Calculated properties

According to r2SCAN, Zr8C3N2 (#12) has an electrons per atom (filled shells, Zr 4d) of 2.8, a band centre from the Fermi level (filled shells, Zr 4d) of -2.60 eV, an electrons per atom (filled shells, C 2p) of 3.3, a band centre from the Fermi level (filled shells, C 2p) of -3.37 eV, an electrons per atom (filled shells, N 2p) of 4.1 and a band centre from the Fermi level (filled shells, N 2p) of -4.87 eV. According to r2SCAN+rVV10, C7H16NPSi (#11) has an electrons per atom (filled shells, C 2p) of 3.2, a band centre from the valence band top (filled shells, C 2p) of -4.83 eV, an electrons per atom (filled shells, P 3p) of 3.2 and a band centre from the valence band top (filled shells, P 3p) of -1.73 eV. At the r2SCAN+U level, CaCrO(AsO4) (C2/c) shows an electrons per atom (filled shells, O 2p) of 5.1 and a band centre from the valence band top (filled shells, O 2p) of -4.43 eV. According to r2SCAN, Au7In2Ge2 (#12) has an electrons per atom (filled shells, Au 5d) of 9.6, a band centre from the Fermi level (filled shells, Au 5d) of -4.80 eV, an electrons per atom (filled shells, In 5s) of 1.4, a band centre from the Fermi level (filled shells, In 5s) of -5.59 eV, an electrons per atom (filled shells, In 5p) of 2.1 and a band centre from the Fermi level (filled shells, In 5p) of -4.16 eV. At the r2SCAN level, Sc4AsP2 (#63) shows an electrons per atom (filled shells, P 3p) of 4.1 and a band centre from the Fermi level (filled shells, P 3p) of -3.43 eV. At the r2SCAN+rVV10 level, α-TeI shows an electrons per atom (filled shells, Te 5s) of 1.9, a band centre from the valence band top (filled shells, Te 5s) of -11.08 eV, an electrons per atom (filled shells, Te 5p) of 3.8, a band centre from the valence band top (filled shells, Te 5p) of -2.91 eV, an electrons per atom (filled shells, I 5p) of 5.2 and a band centre from the valence band top (filled shells, I 5p) of -1.95 eV. According to r2SCAN, Cu3CrTe3S (R3m) has an electrons per atom (filled shells, Cu 3d) of 9.7, a band centre from the Fermi level (filled shells, Cu 3d) of -2.70 eV, an electrons per atom (filled shells, Cr 3d) of 5.1, a band centre from the Fermi level (filled shells, Cr 3d) of -2.28 eV, an electrons per atom (filled shells, Te 5s) of 1.8 and a band centre from the Fermi level (filled shells, Te 5s) of -11.46 eV. At the r2SCAN level, ScHf2AgN (#123) shows an electrons per atom (filled shells, N 2p) of 4.1 and a band centre from the Fermi level (filled shells, N 2p) of -5.20 eV. According to r2SCAN+U, Mg2CrSbO6 (#11) has an electrons per atom (filled shells, Cr 3d) of 4.1, a band centre from the valence band top (filled shells, Cr 3d) of -2.27 eV, an electrons per atom (filled shells, Sb 5s) of 0.7, a band centre from the valence band top (filled shells, Sb 5s) of -9.36 eV, an electrons per atom (filled shells, Sb 5p) of 1.1 and a band centre from the valence band top (filled shells, Sb 5p) of -6.12 eV. At the r2SCAN level, VCr6Mn2 (#12) shows an electrons per atom (filled shells, V 3d) of 4.0, a band centre from the Fermi level (filled shells, V 3d) of -1.74 eV, an electrons per atom (filled shells, Cr 3d) of 5.1, a band centre from the Fermi level (filled shells, Cr 3d) of -2.28 eV, an electrons per atom (filled shells, Mn 3d) of 5.7 and a band centre from the Fermi level (filled shells, Mn 3d) of -2.68 eV. According to r2SCAN, Ti3ZnIn (#12) has an electrons per atom (filled shells, In 5p) of 2.8 and a band centre from the Fermi level (filled shells, In 5p) of -2.67 eV. At the r2SCAN level, Ta2NbBe9 (#166) shows an electrons per atom (filled shells, Ta 5d) of 3.8, a band centre from the Fermi level (filled shells, Ta 5d) of -1.88 eV, an electrons per atom (filled shells, Nb 4d) of 4.1 and a band centre from the Fermi level (filled shells, Nb 4d) of -1.95 eV. According to r2SCAN+rVV10, FrMgP (#129) has an electrons per atom (filled shells, P 3p) of 4.9 and a band centre from the valence band top (filled shells, P 3p) of -1.23 eV. At the r2SCAN level, Sc2Re3Si4 (#92) shows an electrons per atom (filled shells, Sc 3d) of 2.0, a band centre from the Fermi level (filled shells, Sc 3d) of -2.79 eV, an electrons per atom (filled shells, Re 5d) of 6.3, a band centre from the Fermi level (filled shells, Re 5d) of -3.08 eV, an electrons per atom (filled shells, Si 3p) of 2.9 and a band centre from the Fermi level (filled shells, Si 3p) of -4.35 eV. According to r2SCAN+rVV10, Cs2RbAu3Bi2 (R-3m) has an electrons per atom (filled shells, Cs 5p) of 6.0, a band centre from the valence band top (filled shells, Cs 5p) of -9.17 eV, an electrons per atom (filled shells, Rb 4p) of 6.0, a band centre from the valence band top (filled shells, Rb 4p) of -12.40 eV, an electrons per atom (filled shells, Au 5d) of 9.8 and a band centre from the valence band top (filled shells, Au 5d) of -3.34 eV. According to r2SCAN+rVV10, K4BiPu3Se8 (#166) has an electrons per atom (filled shells, K 3p) of 6.0, a band centre from the valence band top (filled shells, K 3p) of -14.01 eV, an electrons per atom (filled shells, Bi 6s) of 2.0, a band centre from the valence band top (filled shells, Bi 6s) of -10.47 eV, an electrons per atom (filled shells, Bi 6p) of 2.2 and an electrons per atom (filled shells, Pu 6d) of 2.0. According to r2SCAN, Ba2AlRuO6 (Fm-3m) has an electrons per atom (filled shells, O 2p) of 5.1 and a band centre from the valence band top (filled shells, O 2p) of -2.78 eV. At the r2SCAN level, CmFePO (P4/nmm) shows an electrons per atom (filled shells, P 3p) of 3.9, a band centre from the Fermi level (filled shells, P 3p) of -3.99 eV, an electrons per atom (filled shells, O 2p) of 4.7 and a band centre from the Fermi level (filled shells, O 2p) of -4.64 eV. According to r2SCAN+U, Rb3SrPu2O9 (Cm) has an electrons per atom (filled shells, Rb 4p) of 5.9, a band centre from the valence band top (filled shells, Rb 4p) of -9.55 eV, an electrons per atom (filled shells, Pu 6d) of 1.7, a band centre from the valence band top (filled shells, Pu 6d) of -3.56 eV, an electrons per atom (filled shells, Pu 5f) of 4.7 and a band centre from the valence band top (filled shells, Pu 5f) of -2.38 eV. According to r2SCAN, La3Pd4 (#148) has an electrons per atom (filled shells, La 5d) of 2.0, a band centre from the Fermi level (filled shells, La 5d) of -2.46 eV, an electrons per atom (filled shells, La 4f) of 0.2, a band centre from the Fermi level (filled shells, La 4f) of -2.48 eV, an electrons per atom (filled shells, Pd 4d) of 9.2 and a band centre from the Fermi level (filled shells, Pd 4d) of -3.26 eV. According to r2SCAN, CuPt4S8 (#166) has an electrons per atom (filled shells, Cu 3d) of 9.7, a band centre from the Fermi level (filled shells, Cu 3d) of -2.43 eV, an electrons per atom (filled shells, Pt 5d) of 8.3, a band centre from the Fermi level (filled shells, Pt 5d) of -4.81 eV, an electrons per atom (filled shells, S 3p) of 4.4 and a band centre from the Fermi level (filled shells, S 3p) of -4.57 eV. At the r2SCAN+U level, VSb3(PO4)6 (P1) shows an electrons per atom (filled shells, V 3d) of 3.0, a band centre from the valence band top (filled shells, V 3d) of -2.31 eV, an electrons per atom (filled shells, Sb 5s) of 0.7, a band centre from the valence band top (filled shells, Sb 5s) of -12.42 eV, an electrons per atom (filled shells, Sb 5p) of 1.1 and a band centre from the valence band top (filled shells, Sb 5p) of -9.01 eV. According to r2SCAN+rVV10, PtUSe4 (P2/m) has an electrons per atom (filled shells, Pt 5d) of 8.5, a band centre from the Fermi level (filled shells, Pt 5d) of -4.35 eV, an electrons per atom (filled shells, U 6d) of 2.6, an electrons per atom (filled shells, U 5f) of 2.9, a band centre from the Fermi level (filled shells, U 5f) of -1.09 eV and an electrons per atom (filled shells, Se 4p) of 4.2. According to r2SCAN, Li4Y3BiS8 (#166) has an electrons per atom (filled shells, Y 4d) of 1.8, an electrons per atom (filled shells, Bi 6s) of 2.0, a band centre from the valence band top (filled shells, Bi 6s) of -9.46 eV, an electrons per atom (filled shells, Bi 6p) of 2.1, an electrons per atom (filled shells, S 3p) of 4.9 and a band centre from the valence band top (filled shells, S 3p) of -2.00 eV. According to r2SCAN, KLu3F10 (#186) has an electrons per atom (filled shells, F 2p) of 5.6 and a band centre from the valence band top (filled shells, F 2p) of -2.10 eV. According to r2SCAN, TiRhSn (#189) has an electrons per atom (filled shells, Sn 5p) of 2.9 and a band centre from the Fermi level (filled shells, Sn 5p) of -3.98 eV. At the r2SCAN level, Eu5Pd2 (#15) shows an electrons per atom (filled shells, Eu 5d) of 1.4, a band centre from the Fermi level (filled shells, Eu 5d) of -1.56 eV, an electrons per atom (filled shells, Eu 4f) of 6.9, a band centre from the Fermi level (filled shells, Eu 4f) of -0.45 eV, an electrons per atom (filled shells, Pd 4d) of 9.3 and a band centre from the Fermi level (filled shells, Pd 4d) of -3.13 eV. According to r2SCAN+rVV10, CsSH (I4/m) has an electrons per atom (filled shells, Cs 5p) of 6.0, a band centre from the valence band top (filled shells, Cs 5p) of -7.57 eV, an electrons per atom (filled shells, H 1s) of 0.8, a band centre from the valence band top (filled shells, H 1s) of -6.54 eV, an electrons per atom (filled shells, S 3p) of 5.0 and a band centre from the valence band top (filled shells, S 3p) of -1.14 eV. According to r2SCAN+rVV10, C6H7N2NaO6 (#2) has an electrons per atom (filled shells, H 1s) of 0.5 and a band centre from the valence band top (filled shells, H 1s) of -6.43 eV. According to r2SCAN, CuMnCrS4 (#74) has an electrons per atom (filled shells, S 3p) of 4.7 and a band centre from the Fermi level (filled shells, S 3p) of -3.75 eV. According to r2SCAN, Ca4Rh4Si3 (C2/c) has an electrons per atom (filled shells, Rh 4d) of 8.7, a band centre from the Fermi level (filled shells, Rh 4d) of -2.44 eV, an electrons per atom (filled shells, Si 3p) of 3.2 and a band centre from the Fermi level (filled shells, Si 3p) of -3.03 eV. According to r2SCAN, BaGa4Al3 (#123) has an electrons per atom (filled shells, Al 3p) of 2.2 and a band centre from the Fermi level (filled shells, Al 3p) of -3.47 eV.